Calculated properties

## Rb3ScNp2S6 (C2/m)
r2SCAN+rVV10 shifted to the HSE06 gap results
computed offset of the absorption onset above the band gap: 0.29 eV
direct absorption onset at α = 10 μm⁻¹: 1.85 eV
α_direct at λ = 589 nm: 17 per μm
ideal solar conversion efficiency of a 0.5 micron thick PV cell without phonon-assisted absorption: 23.1 %